DFT results

- GaInAs2, Ga knock-on, CuAu-ordered zinc blende, PKA bonded to 4 As, 144-atom supercell, 0 K, recoil ≈3° off [001], 55° from the nearest bond direction, impact parameter 1.9 Å to the As atom 4.6 Å ahead: r²SCAN molecular dynamics (remark: not checked against measurements) threshold displacement energy for any permanent damage 13.7 eV, displacement threshold energy Ed for creating a Frenkel pair of any atom 13.7 eV
- BN (boron nitride), N knock-on, hexagonal BN structure, atom with 3 B neighbours, 192 atoms at 0 K, lattice from r2SCAN+rVV10, recoil direction [0.76 -1 0.24 -0.22] (24° from a bond), passing 0.6 Å from the B atom 1.3 Å along the path: r²SCAN molecular dynamics (remark: not checked against measurements) threshold displacement energy for any permanent damage 31.1 eV, displacement threshold energy Ed for creating a Frenkel pair of any atom 31.1 eV
- Sb2Te3 (antimony telluride), Sb knock-on, tetradymite structure, 6-fold coordinated by Te, 140-atom supercell at 0 K, r2SCAN+rVV10 lattice constants, recoil ~3° from [10-10] and 42° from a bond direction, impact parameter 2.1 Å with the Te atom 2.4 Å ahead: r²SCAN molecular dynamics (remark: not checked against measurements; an atom ends near the limit at which its site counts as vacant) displacement threshold energy Ed for creating a Frenkel pair of any atom 9.52 eV